Crystal, Space group, Case, Method, Remark, Result
Cd3SnPb2As3Sb3, Cm, -, DFT-HSE06, -, computed E_gap 0.00 eV
Sn3GeSe4, R3m, -, PET-MAD-S 1.6 (machine-learned potential), -, softest optical mode frequency at q = 0 (negative if unstable) 48.51 cm^-1
MnFe3S4, P-42m, -, DFT-HSE06, doubtful, computed E_gap 2.16 eV
NiAlSn, F-43m, at the lattice parameters of NiAlGe, DFT-r2SCAN, -, mean density of states in a window of roughly ±0.2 eV centred on E_F 0.283 states/eV per atom; ⟨v_F⟩ 10.67 10⁵ m/s; max. atomic spin moment m_s 0.001 μ_B; ν (Hill average) 0.366; polycrystalline P-wave velocity 6.452 km/s; polycrystalline transverse sound velocity 2.968 km/s
AgSnAs, C2, -, DFT-HSE06, -, computed E_gap 0.00 eV
Ru2Al3, I4/mmm, uniaxial [100] strain of +1.5%, SevenNet-l3i5 (machine-learned potential), -, strain-induced change in total energy 0.732 meV atom⁻¹; stress along the uniaxial loading direction (positive for tension) 1.067 GPa
RuCoNi2Si8, R-3m, at 9 GPa, DFT-r2SCAN, -, mean density of states in a window of roughly ±0.4 eV centred on E_F 0.228 states/eV per atom
PtCu, C2, (100) in-plane biaxial strain of -1.2%, EAM (force field), -, mean atomic volume 12.6 Å³ per atom